Task: estimate the r²SCAN-D4/SMD//B3LYP-D4 result for the aqueous reaction Si(NHSiH3)(NH2)2-NH2 + H2PO4⁻ (Si–N scission, SiN_x cluster model) (with 3 extra explicit water molecules and 1 M etchant, via an associative route) (remark: this method missed its lab check; ωB97M-V's Si-N barriers are far below those from measured etch rates).
Answer: Gibbs energy barrier at 25 °C (largest rise from the reactants or any minimum reached first) 25.1 kJ/mol and log10 of the Eyring rate per bond in s⁻¹ (25 °C, 1 mol/L of etchant) 8.4

Task: estimate the HSE06//r²SCAN+rVV10 result for the reaction O(surface) + Cl2(g) → 2 Cl(surface) + 1/2 O2(g) on initially clean α-MoO3(010) surface with 3.1 O atoms per nm² each replaced by 2 Cl (in-plane supercell area: 1.29 nm2) (remark: not checked against measurements; a rebuilt layer, which a real surface needn't reach; the slab may be too thin).
Answer: mean reaction energy (from zero up to this coverage) 0.68 eV

Q: What does DD-PBE0 on HSE06 geometries give for a Bi dopant on a Ti site in anatase TiO2 (charge 0, spin 1/2, about D2d symmetry, nucleus: O with 2 Ti at 1.89 to 1.96 Å and 1 Bi at 2.11 Å, 2.11 Å from the atom with the most spin, mean of 4 alike) (remark: this charge is never the stable one)?
A: The isotropic ¹⁷O hyperfine coupling a is -55.8 MHz, the axial ¹⁷O hyperfine coupling b (A∥ = a + 2b) is -12.8 MHz, the quadrupole coupling eQVzz/h of ¹⁷O is -3.47 MHz and the net spin on the atom (in its Voronoi cell) is 0.079 electrons.

Q: What does B3LYP-D4/C-PCM give for the second activated complex formed as water breaks the Si–Ge bond of SiH(OH)2-GeH3 (a cluster mimicking SiGe) with the help of H3PO4 in an aqueous medium (3 further explicit waters, etchant at 1 mol/L, associative path; at this point: Si-Ge breaks)?
A: The Si-Ge distance (bond to the leaving group) is 2.985 Å and the magnitude of the imaginary frequency is 116 cm-1.

Task: estimate the r²SCAN result for a pair made of a Be dopant on a Ga site and a F dopant on an O site in beta-Ga2O3 (q = 0, Ga (4-fold) and O (3-fold) sites, Cs symmetry).
Answer: mean distance from Be to 3 O neighbours (for the defect's Be) 1.588 Å, mean distance from F to 2 Ga neighbours (for the defect's F) 2.023 Å and net spin moment 0 μB

Task: estimate the harmonic transition-state theory on optB88-vdW//rev-vdW-DF2 result for HCOOH* decomposition to HCOO* + H* over Ir(211) in the presence of coadsorbed ethylcyclopentadienyl (EtCp) at 1.6 nm⁻² (periodic surface cell of 1.82 square nanometres) (remark: the same calculation in rev-vdW-DF2 missed its lab check on clean surfaces' barriers).
Answer: log10 of the forward rate constant in s⁻¹ (200 °C) 13.0, log10 of the forward rate constant in s⁻¹ (300 °C) 13.1, log10 of the forward rate constant in s⁻¹ (400 °C) 13.1 and log10 of the backward rate constant in s⁻¹ (300 °C, per site at unit coverages) 2.4

Q: What does PBEsol give for adsorbed Mn cluster of size n = 6 on Ag(111) (best structure from the search, no reaction with the substrate) (remark: the same calculation in r2SCAN+rVV10 missed its lab check)?
A: The binding energy per atom against isolated adatoms (positive if bound) is 0.61 eV, the energy to detach one atom as an isolated adatom is 0.86 eV, the binding energy per atom against free atoms (positive if bound) is 2.92 eV, the energy to split into adsorbed clusters of 4 and 2 atoms is 1.50 eV and the energy to split into adsorbed clusters of 3 and 3 atoms is 1.40 eV.

Q: What does HSE06 give for a near-interface V_O–H defect in the a-SiO2/β-Ga2O3(-201) stack (β-Ga2O3, d = 1.0 Å from interface 1) (remark: one site in one model)?
A: The net spin moment (charge state -1) is 0.00 μB, the length of the H atom's shortest bond, to Ga (charge state -1) is 1.608 Å and the intrinsic atomic orbital (IAO) charge of the H atom (charge state -1) is -0.18 e.

Q: What does ωB97M-V/SMD//B3LYP-D4 give for the second TS in the F⁻ cleavage of the Si-N bond of Si(NH2)2(OH)-NHSiH3 in water (cluster model of Si₃N₄) (2 further explicit waters, etchant at 1 mol/L, associative path; at this point: H transfer)?
A: The Si-N Wiberg bond order (bond to the leaving group) is 0.46, the intrinsic atomic orbital charge on the central Si is 1.78 e and the intrinsic atomic orbital charge on the leaving N is -1.03 e.

Task: estimate the r²SCAN-D4//ωB97X-D3(BJ) result for gas-phase Cu(Me-amd) + H -> Cu(CH3NC(CH3)NCH2) + H2 (Me-amd: N,N'-dimethylacetamidinate) (remark: the same calculation in ωB97M-V missed its lab check on activation energies).
Answer: activation enthalpy at 298 K (from separated reactants, doublet path) -133.5 kJ/mol

Task: estimate the PBEsol result for chlorine atoms randomly occupying nickel lattice sites in AlNi in Pm-3m (6.1 defects per 100 lattice sites, i.e. 12% of the Ni sublattice) (remark: many defects may have changed form on relaxing).
Answer: density of states at the Fermi level 0.34 states/(eV atom)

Task: estimate the DD-r²SCAN result for a pair made of a Cd dopant on a Ga site and a Mg dopant on a Ga site in 3C-GaP (most stable configuration of each charge state) (remark: not checked against measurements).
Answer: relaxation volume (charge 0) 15.9 Å³, slope of the formation energy with tensile biaxial strain in the (001) plane (charge 0, minimum over orientations) -137 meV/%, slope of the formation energy with tensile biaxial strain in the (001) plane (charge 0, maximum over orientations) -34 meV/%, slope of the formation energy with tensile strain under uniaxial stress along [110] (charge 0, minimum over orientations) -95 meV/% and slope of the formation energy with tensile strain under uniaxial stress along [110] (charge 0, maximum over orientations) 62 meV/%

Q: What does LAK on r²SCAN geometries give for a Ga atom (bonded to 4 O; 3.15 Å from the defect) at an O vacancy (charge +2; the missing O was bonded to 1 Ga and 2 Zn; nearest metals Ga at 2.3 Å, Zn at 2.4 Å, Zn at 2.9 Å, Ga at 2.9 Å and Ga at 3.1 Å) in amorphous gallium-zinc oxide (1:1 Ga:Zn) (remark: such values missed their lab check; a learned potential made the glass)?
A: The quadrupole coupling C_Q of ⁷¹Ga is 7.6 MHz.

Q: What does rev-vdW-DF2//r²SCAN+rVV10 give for the reaction SiH3(NiPr2) → SiH3* + NiPr2* (dissociative adsorption) on adsorbate-free Ge(100) reconstructed p(2×2) with buckled dimers (1.28 nm² simulation cell) (remark: r2SCAN+rVV10 missed its lab check on barriers)?
A: The activation barrier (from the adsorbed state) is 0.79 eV, the transition-state energy (relative to the separated reactants) is 0.01 eV, the reverse barrier is 0.76 eV and the overall barrier (largest rise from any state to a later one) is 0.79 eV.

Task: estimate the r²SCAN result for monoclinic P21/c HfO2 with 6.25% cation-site Ho doping and 1.56% of O sites vacant for charge compensation (fully relaxed, single Hf30Ho2O63 SQS).
Answer: mean static permittivity (at fixed strain) 17.4, lowest principal static permittivity (at fixed strain) 14.7, middle principal static permittivity (at fixed strain) 17.9 and highest principal static permittivity (at fixed strain) 19.5

Q: What does optB88-vdW//rev-vdW-DF2 give for the reaction SiCl4* → SiCl3* + Cl* on Ni/Si-terminated NiSi(111) precovered with 6.9 Cl per nm² (periodic surface cell of 1.16 square nanometres) (remark: the same calculation in rev-vdW-DF2 missed its lab check on clean surfaces' barriers; the saddle has no imaginary mode on a rigid slab; the saddle is mainly another motion than the bond's breaking)?
A: The activation barrier from the adsorbed reactant is 2.07 eV, the energy of the transition state relative to the gas-phase reactant is 1.55 eV and the energy of the transition state less that on the clean surface, both relative to the gas is 1.52 eV.

Q: What does r²SCAN give for Os on N's site in Ta2N in P-31m (the lowest of the inequivalent sites) (remark: not checked against measurements)?
A: The solution energy (against bulk Os and N2) is 8.12 eV.

Q: What does PBEsol give for BaF2 in Fm-3m (CaF2-type, under pure shear stress on (001) along [110]) (remark: not checked against measurements; in r2SCAN an instability sets in before the peak)?
A: The engineering shear strain at the peak stress is 28 %.

Task: estimate the HISS + one-dimensional multiphonon theory with HSE06 coupling result for a pair made of a Mg dopant on an Al site and a H interstitial in wurtzite AlN in P6_3mc (overall spin moment 0 μB when the defect charge is 0, 1 μB when it is -1, metastable arrangement when it is -1) (remark: one charge is never the lowest (negative U); one vibration describes it poorly; other routes probably dominate; such values missed their lab check badly, and real capture can be far faster).
Answer: direct multiphonon capture cross-section at 300 K (hole capture at charge -1) 4.5e-18 cm²

Task: estimate the r²SCAN+rVV10//rev-vdW-DF2 result for CH3CH2I* dissociation to CH2CH2I* and H* on the PhEt-covered Ru(0001) surface (1.3 PhEt/nm²) (1.59 nm² cell, PhEt: ethylbenzene) (remark: the same calculation in rev-vdW-DF2 missed its lab check on clean surfaces' barriers; any barrier to entering the layer is left out; a reactant or product has no intact minimum; further bonds break past the saddle).
Answer: energy of the transition state relative to the gas-phase reactant -1.25 eV

Task: estimate the HSE06 (partly with r²SCAN force constants) + T-matrix and Boltzmann transport result for an Au interstitial in zinc-blende GeSi (ordered model, q = +1, without phonon-carrier scattering) (remark: the same calculation in r2SCAN missed its lab check on dopants that give free carriers; may not be converged in the phonon mesh; the real, disordered material conducts heat much less well; rough, as an atom is too loosely held to be harmonic).
Answer: threshold defect concentration (lowering the lattice thermal conductivity at 300 K by 10%) 7.1e+17 cm⁻³ and threshold defect concentration (lowering the lattice thermal conductivity at 300 K by 50%) 1.6e+19 cm⁻³

Task: estimate the r²SCAN result for a Zn atom (bonded to 4 O; 2.77 Å from the defect) at an O vacancy (charge +2; the missing O was bonded to 1 Ga and 2 Zn; nearest metals Ga at 2.4 Å, Zn at 2.7 Å, Zn at 2.7 Å, Zn at 2.7 Å and Zn at 2.8 Å) in amorphous Ga-Zn oxide (Ga:Zn = 1:5) (remark: not checked against measurements; a learned potential made the glass; without the cell's charged background, about 0.2 eV higher per unit of positive charge; with the core hole its sign may differ).
Answer: initial-state Zn 1s binding-energy shift (relative to its element's mean in the defect-free film) -0.36 eV and initial-state Zn 1s binding-energy shift (relative to the same atom without the defect) -0.40 eV

Task: estimate the r²SCAN molecular dynamics result for a primary Sb recoil in Sb2Te3 (tetradymite, 140-atom cell, T = 0 K, lattice relaxed with r2SCAN+rVV10, knock-on atom with 6 Te neighbours, direction about 3° from pointing straight away from one of them, 3° from pointing straight at a bonded neighbour, 127° to the c axis, 0.2 Å miss distance from the Te atom 3.2 Å ahead, one MD trajectory, recoil energy 22.6 eV).
Answer: potential energy over the perfect crystal's (at 6.76 fs) 0.34 eV, potential energy over the perfect crystal's (at 10.56 fs) 1.00 eV, potential energy over the perfect crystal's (at 16.42 fs) 3.60 eV, potential energy over the perfect crystal's (at 22.98 fs) 9.74 eV, potential energy over the perfect crystal's (at 35.27 fs) 7.94 eV and potential energy over the perfect crystal's (at 51.51 fs) 8.84 eV

Q: What does r²SCAN give for an In atom (bonded to 6 O; 3.39 Å from the defect) at an O vacancy (charge 0; the missing O was bonded to 2 In and 2 Zn; nearest metals In at 1.8 Å, Zn at 1.8 Å, Zn at 2.5 Å, In at 2.7 Å and Zn at 3.1 Å) in amorphous In-Zn oxide (In:Zn = 1:2) (remark: such values missed their lab check, which had only other elements; a learned potential made the glass)?
A: The quadrupole coupling C_Q of ¹¹⁵In is 126 MHz and the field-gradient asymmetry η is 0.66.